Relaxed structures from a DFT study of a free-standing (011) film of 8 cation layers cut from non-polar orthorhombic (Pbcn) Hf0.5Zr0.5O2; indexed on a 4.9 × 5.7 × 5.2 Å cell, Hf and Zr in alternate planes, with 3 H2O taken up on each face per 38 Å² cell

They can include metastable forms, forms that only their symmetry keeps from distorting, and reference structures, such as a clean host or a free molecule. Many lattices were held, and may come from another functional. Learned potentials proposed many of the starting structures, and made any amorphous part.

A film (12 H, 8 Hf, 38 O and 8 Zr atoms), relaxed in r2SCAN+rVV10:
66
Lattice="4.9491 0 0 0 7.7174 0 0 0 32.6" pbc="T T F"
H 1.168 2.214 6.99
O 3.816 0.58 7.485
H 2.892 0.959 7.512
H 3.729 7.313 7.51
O 1.499 1.863 7.821
H 3.093 4.908 7.919
O 3.58 5.678 8.222
H 2.018 6.806 8.619
H 2.889 2.631 8.736
O 1.116 7.069 8.883
Hf 0.138 1.225 9.268
O 3.635 2.724 9.373
O 1.248 4.113 9.741
Zr 4.898 5.571 9.836
O 3.913 7.554 10.24
O 1.389 1.513 10.776
Hf 2.411 3.364 11.199
O 3.762 4.881 11.407
O 1.108 6.259 11.608
Zr 2.536 0.016 11.739
O 3.585 1.908 12.148
O 1.115 3.635 12.721
Hf 0.021 5.448 13.166
O 3.637 6.991 13.325
O 1.386 0.653 13.514
Zr 4.93 2.13 13.658
O 3.852 3.992 14.107
O 1.364 5.749 14.649
Hf 2.467 7.561 15.082
O 3.812 1.371 15.246
O 1.114 2.746 15.45
Zr 2.49 4.24 15.601
O 3.588 6.103 16.018
O 1.122 0.133 16.573
Hf 0.012 1.949 17.005
O 3.622 3.48 17.176
O 1.374 4.857 17.382
Zr 4.94 6.344 17.517
O 3.85 0.485 17.949
O 1.373 2.244 18.482
Hf 2.459 4.057 18.951
O 3.832 5.571 19.109
O 1.136 6.951 19.295
Zr 2.493 0.749 19.434
O 3.581 2.6 19.881
O 1.114 4.324 20.448
Hf 0.062 6.163 20.855
O 3.624 7.687 21.012
O 1.311 1.342 21.219
Zr 4.87 2.82 21.432
O 3.863 4.735 21.821
O 1.438 6.393 22.342
Hf 2.448 0.59 22.745
O 3.639 2.16 22.87
O 1.085 3.53 23.285
Zr 2.598 4.953 23.334
O 3.591 6.875 23.737
H 0.329 3.669 23.909
H 4.5 7.135 23.977
O 1.115 0.588 24.309
H 0.67 1.393 24.589
O 3.969 4.372 24.817
H 0.408 5.323 25.14
O 1.331 5.691 25.139
H 1.258 6.673 25.1
H 3.651 3.933 25.61

A film (12 H, 8 Hf, 38 O and 8 Zr atoms), relaxed in r2SCAN+rVV10:
66
Lattice="4.9491 0 0 0 7.7174 0 0 0 32.6" pbc="T T F"
H 0.846 2.202 7.012
H 3.474 7.559 7.501
O 3.586 0.812 7.577
H 2.684 1.245 7.654
O 1.246 2.099 7.881
H 2.994 4.927 7.937
O 3.542 5.697 8.123
H 1.847 6.833 8.587
H 1.371 3.599 8.821
O 0.941 7.084 8.829
Hf 4.916 1.297 9.336
O 3.864 2.954 9.615
O 1.4 4.239 9.577
Zr 4.721 5.574 9.787
O 3.802 7.511 10.219
O 1.406 1.52 10.726
Hf 2.534 3.287 11.16
O 3.659 4.986 11.435
O 1.031 6.245 11.531
Zr 2.46 7.679 11.742
O 3.563 1.856 12.184
O 1.079 3.639 12.624
Hf 0.014 5.446 13.139
O 3.613 6.982 13.32
O 1.354 0.622 13.499
Zr 0.005 2.15 13.639
O 3.846 3.99 14.079
O 1.362 5.739 14.626
Hf 2.479 7.561 15.063
O 3.814 1.375 15.228
O 1.123 2.746 15.42
Zr 2.496 4.245 15.584
O 3.587 6.101 16.004
O 1.125 0.129 16.554
Hf 0.014 1.943 16.98
O 3.63 3.479 17.156
O 1.377 4.85 17.363
Zr 4.947 6.341 17.498
O 3.855 0.482 17.927
O 1.379 2.239 18.457
Hf 2.465 4.051 18.931
O 3.836 5.567 19.088
O 1.141 6.944 19.274
Zr 2.497 0.744 19.411
O 3.585 2.593 19.859
O 1.119 4.316 20.427
Hf 0.066 6.155 20.834
O 3.629 7.682 20.989
O 1.315 1.334 21.196
Zr 4.875 2.812 21.41
O 3.866 4.726 21.796
O 1.444 6.383 22.319
Hf 2.453 0.581 22.721
O 3.641 2.153 22.848
O 1.089 3.52 23.263
Zr 2.603 4.942 23.31
O 3.599 6.864 23.709
H 0.333 3.659 23.887
H 4.507 7.125 23.952
O 1.121 0.576 24.286
H 0.682 1.381 24.572
O 3.975 4.363 24.794
H 0.414 5.313 25.115
O 1.338 5.681 25.114
H 1.265 6.663 25.074
H 3.656 3.926 25.588

A film (12 H, 8 Hf, 38 O and 8 Zr atoms), relaxed in r2SCAN+rVV10:
66
Lattice="4.9491 0 0 0 7.7174 0 0 0 32.6" pbc="T T F"
H 0.846 2.201 6.985
H 3.473 7.558 7.475
O 3.585 0.81 7.552
H 2.683 1.244 7.628
O 1.245 2.098 7.854
H 2.994 4.926 7.916
O 3.542 5.696 8.1
H 1.847 6.833 8.561
H 1.37 3.598 8.793
O 0.942 7.083 8.802
Hf 4.917 1.296 9.31
O 1.4 4.238 9.549
O 3.864 2.952 9.588
Zr 4.723 5.575 9.762
O 3.803 7.511 10.195
O 1.407 1.519 10.699
Hf 2.536 3.287 11.132
O 3.663 4.984 11.411
O 1.034 6.245 11.504
Zr 2.461 7.681 11.719
O 3.565 1.858 12.16
O 1.081 3.639 12.597
Hf 0.017 5.446 13.113
O 3.618 6.983 13.295
O 1.357 0.623 13.475
Zr 0.009 2.153 13.614
O 3.853 3.992 14.06
O 1.371 5.739 14.595
Hf 2.487 7.562 15.038
O 3.818 1.377 15.203
O 1.129 2.747 15.396
Zr 2.497 4.251 15.562
O 3.591 6.104 15.984
O 1.124 0.128 16.524
Hf 0.021 1.936 16.954
O 3.638 3.478 17.14
O 1.38 4.852 17.337
Zr 0.009 6.346 17.48
O 3.851 0.493 17.906
O 1.379 2.235 18.436
Hf 2.491 4.026 18.897
O 3.797 5.596 19.062
O 1.103 6.97 19.256
Zr 2.499 0.745 19.406
O 3.558 2.588 19.902
O 1.084 4.359 20.327
Hf 4.933 6.177 20.798
O 3.567 7.676 21.023
O 1.273 1.281 21.154
Zr 0.061 2.903 21.396
O 3.856 4.71 21.804
O 1.339 6.416 22.31
Hf 2.311 0.523 22.736
O 3.772 2.002 22.968
O 1.258 3.388 22.99
Zr 2.456 4.898 23.258
H 3.799 2.583 23.767
O 3.479 6.85 23.755
H 4.385 7.14 23.958
O 1.081 0.582 24.346
H 0.639 1.408 24.562
O 3.715 4.085 24.742
H 0.212 5.022 24.962
O 1.106 5.461 25.039
H 0.987 6.427 25.113
H 3.323 3.987 25.615
